Pd3NiPt4Si8 in Pm was studied in AM05 (remark: doubtful: it includes the strain energy of another functional's geometry), where its energy of mixing from PtNiSi2 and PtPdSi2 in the Pm structure equals 2.234 meV/atom.